AlBaSiH (P3m1, No. 156) was studied in HSE03, where its computed band gap E_g equals 1.01 eV.

the NiCoHfSi2(100) surface (I-4m2, No. 119) (3.7 Å film) was studied in DFT-LDA, where its density of states N(E) averaged over approximately E_F ± 0.2 eV equals 0.616 states/eV per atom.

Within DFT (PBEsol), ZnMnF2Cl2 (Cmmm, No. 65) is found to have an a of 6.786 Å, a lattice parameter b of 8.278 Å, a unit-cell edge length c of 3.392 Å, a ρ of 3.996 g/cm3, a ⟨d_NN⟩ of 2.205 Å and a minimum interatomic distance of 2.114 Å.

ordered Ba0.5Sr0.5O2 (Pmn2_1, No. 31) was studied in PBE+D3(BJ) (remark: doubtful: it includes the strain energy of another functional's geometry), where its E_f equals -1.91 eV atom⁻¹.

RuOCl2 (Immm, No. 71) was studied in PBE+D3(BJ), where its E_f equals -0.82 eV atom⁻¹.

Within DFT (PBE), Zr2HfN3 (I4/mmm, No. 139) is found to have an atomic volume of 12.0 Å³/atom.

Within WC, β-lithium aluminide (Fd-3m, No. 227) is found to have a density of states N(E) averaged over approximately E_F ± 0.2 eV of 0.178 states/eV per atom and a Fermi velocity averaged over the Fermi surface of 5.539 10⁵ m/s.

Within DFT (PBE), a neutral Ge vacancy (site 1 of 5) in Si6Ge5Sn (P3m1, No. 156) (36-atom cell) (remark: doubtful: the moment doesn't fit the electron count, so bands are partly filled on this k-mesh) is found to have a total magnetic moment per cell of 0.667 μB and a maximum local spin moment of 0.045 μB.

the MoWTa(010) surface (Fmm2, No. 42) (6.9 Å film) was studied in DFT (PBE), where its density of states N(E) averaged over approximately E_F ± 0.2 eV equals 0.971 states/eV per atom.

A neutral Pb vacancy (next to 2 S and 4 Se) in ordered PbS0.5Se0.5 (P4/mmm, No. 123) (32-atom cell) was studied in DFT-LDA, where its mean outward displacement of first-shell atoms from the defect site equals 0.021 Å and its maximum host-atom displacement Δr_max equals 0.109 Å.

Within r2SCAN meta-GGA, a neutral B vacancy in Al2Ru2LaB (P4/mmm, No. 123) (24-atom cell) is found to have a density of states N(E) averaged over approximately E_F ± 0.4 eV of 0.507 states/eV per atom.

Within SevenNet-l3i5 (machine-learned potential), Pd4Pt2Si3 (Amm2) is found to have an E_f of -0.71 eV atom⁻¹.

Within r2SCAN meta-GGA, ordered LiAl0.75Ga0.25O2 (P1, No. 1) is found to have a ρ of 3.113 g/cm3, a ⟨d_NN⟩ of 1.819 Å, an a of 4.913 Å, a lattice parameter b of 5.294 Å, a unit-cell edge length c of 6.285 Å and a mean Ga–neighbor distance (4 nearest neighbors) of 1.852 Å.

Within PBE+D3(BJ), a Pb-for-In substitution (next to 4 Sb) in GaIn2AsSb2 (P3m1, No. 156) (8.33% Pb) is found to have a computed energy separation between the highest filled and lowest empty states of 0.000 eV.

Within DFT (PBE), a C-for-N substitution (site 7 of 7) in W5V2N7 (Amm2, No. 38) (7.14% C) is found to have an a of 2.818 Å, a lattice parameter b of 2.855 Å, a unit-cell edge length c of 34.43 Å, an average distance from the dopant site to its 6 nearest neighbors of 2.181 Å and an atomic volume change ΔΩ/Ω_0 of 0.058 %.

A Ni-for-Mn substitution in rutile manganous fluoride (1 in 8) was studied in DFT (PBE) (remark: doubtful: it includes the strain energy of another functional's geometry), where its energy of substitution equals 2.21 eV.